Calculated properties

Q: What does B3LYP-D4/C-PCM give for the first transition state in the aqueous cleavage of the Si-N bond of Si(OPO(OH)2)(OH)2-NHSiH3 (a cluster model of nitride in phosphoric acid) by H3PO4 with H3O⁺ (3 further explicit waters, etchant at 1 mol/L, its parts already together, associative path; at this point: Si-O forms and H transfer)?
A: The Si-N distance (bond to the leaving group) is 1.852 Å, the magnitude of the imaginary frequency is 63 cm-1, the Si-O distance (forming bond) is 2.509 Å and the angle between the forming bond and the bond to the leaving group is 173 degrees.